Calculated properties

Ni2PtTaSi4 (Pm, no. 6) was studied in LDA (remark: doubtful: it includes the strain energy of another functional's geometry), where its heat of formation equals -0.42 eV per atom.
Within PBEsol, Ca3Ag3P2As (P-6) is found to have a heat of formation of -0.84 eV per atom.
tungsten phosphide (WP) (I41md, no. 109) was studied in PBEsol, where its heat of formation equals -0.45 eV per atom.
NbMoSSe3 (P3m1) was studied in r2SCAN+rVV10 (remark: doubtful: it includes the strain energy of another functional's geometry), where its heat of formation equals -0.90 eV per atom.
TaNbHfN3 (Amm2) was studied in WC (remark: doubtful: it includes the strain energy of another functional's geometry), where its heat of formation equals -1.36 eV per atom.
Within PBEsol, AgNi3 (Cmmm, no. 65) is found to have a heat of formation of 0.23 eV per atom.
TiWSe2Te2 (P3m1, no. 156) was studied in rev-vdW-DF2, where its heat of formation equals -0.54 eV per atom.
HfZrNb2N4 (Pmm2) was studied in PBEsol, where its heat of formation equals -1.61 eV per atom.
Within PBE, L12 tantalum trialuminide is found to have a heat of formation of -0.15 eV per atom. As measured, TaAl3 (I4/mmm) has a formation enthalpy of -26.1 kcal/mol (298 K).
Within SCAN, SrZn2 (Cmmm) (remark: doubtful: it includes the strain energy of another functional's geometry) is found to have a heat of formation of -0.27 eV per atom.
HfW (R-3m) was studied in PBEsol, where its heat of formation equals 0.43 eV per atom.
Within PBE+D3, ordered Mg0.5Zn0.5Al2O4 (F-43m, no. 216) (remark: doubtful: it includes the strain energy of another functional's geometry) is found to have a heat of formation of -2.86 eV per atom.
Within PBE+D3(BJ), Sn2VS3Se3 (P3m1, no. 156) is found to have a heat of formation of -0.50 eV per atom.
Within r2SCAN, NiPdPtSi6 (Imm2, no. 44) is found to have a heat of formation of -0.29 eV per atom.
AgGaS2 (R3m) was studied in PBEsol+D3, where its heat of formation equals -0.48 eV per atom. In experiments on AgGaS2 (I-42d), the formation enthalpy is -302.8 kJ/mol (298 K, EMF).
NbPb2AlO6 (Pmm2, no. 25) was studied in MACE-MPA-0 (machine-learned potential), where its heat of formation equals -2.24 eV per atom.